First-principles data

* Sr4Ca6Pd3Ir in P1: SOGGA11 (remark: doubtful: it includes the strain energy of another functional's geometry) mixing enthalpy with respect to C2/m Sr2Ca3Ir2 and C2/m Sr2Ca3Pd2 -11.64 meV atom⁻¹